First-principles data

* SrCu2GeS4 [No. 121]: HSE06 hybrid DFT computed band gap 1.97 eV; vs expt.: SrCu2GeS4 (trigonal): band gap = 2.8 eV
* MgScInTe3 [Cmcm]: r2SCAN+rVV10 computed band gap 0.93 eV